DFT results

When wurtzite CdTe (space group P63mc, #186) is calculated with r2SCAN+rVV10, the density is 5.75 g/cm^3, the energy relative to the most stable decomposition products is -285 meV atom⁻¹ and the E_coh is 2.43 eV/atom. Experiment gives it a density of 5.9 g/cm³ (wurtzite, 300 K). Experiment gives CdTe (β, F-43m) a cohesive energy of 2.08 eV per atom (298 K).
We ran r²SCAN on Rh4Hf3 (space group R-3, #148) and found that its density is 13.57 g/cm^3, its energy relative to the most stable decomposition products is 10 meV atom⁻¹, its E_coh is 6.81 eV/atom and its electronic density of states at the Fermi level N(EF) is 0.58 per eV per atom.
We ran HSE on Ru2Y5O12 (space group C2/m, #12) and found that its calculated smallest direct gap is 2.25 eV.
When Zr3Pb2S8(100) surface (space group C2/m, #12) is calculated with r²SCAN, the γ_surf is 0.2 J/m^2.
We ran HSE06, as a correction to r2SCAN+rVV10 on ZrMgO3(11-20) surface (space group R3c, #161) and found that its ionisation potential at the HSE06 level is 8.20 eV and its HSE06 electron affinity of the most stable surface is 1.74 eV.
When Ta8Ti7LaC16 (space group P-1, #2) is calculated with r²SCAN, the mean atomic volume is 11 Å^3/atom.
We ran r2SCAN+rVV10 on Cd4TeSeS2(110) surface (space group I-42m, #121) and found that its EA (semi-local DFT) is 4.82 eV and its semilocal IP is 5.91 eV.
When GdBN2 (space group R-3c, #167) is calculated with r2SCAN+rVV10, the density is 7.16 g/cm^3, the energy relative to the most stable decomposition products is -14 meV atom⁻¹ and the E_coh is 6.68 eV/atom. Measurements on it find a density of 7.06 g/cm³ (rhombohedral, X-ray density, X-ray diffraction).
We ran NEVPT2 on MgHfF6 (space group Fm-3m) (ion: Ni2+, site: Mg) and found that its E(³T_2) of Ni²⁺ is 0.83 eV, its position of the ³A_2(³F) → ³T_1(³F) band of Ni²⁺ is 1.44 eV and its E(³T_1(P)) of Ni²⁺ is 3.14 eV.
When NdLi3Te3 (space group R-3, #148) is calculated with r2SCAN+rVV10, the density is 4.55 g/cm^3 and the energy relative to the most stable decomposition products is 26 meV atom⁻¹.
We ran the study of adsorption in HSE06 (starting from r2SCAN's structures) on the (001) surface of K2UO4 (space group I4/mmm) (slab: large) and found that its ΔE_ads(CO) at the HSE06 level is -0.08 eV.
We ran r²SCAN on Cu4SrAs2 (space group R-3m, #166) and found that its density is 6.94 g/cm^3, its energy relative to the most stable decomposition products is 26 meV atom⁻¹, its E_coh is 3.71 eV/atom and its electronic density of states at the Fermi level N(EF) is 0.21 per eV per atom.